Computed values

With r²SCAN, we obtain for Ca7NbSi2N9 (space group P21/m) a bulk modulus of 108 GPa.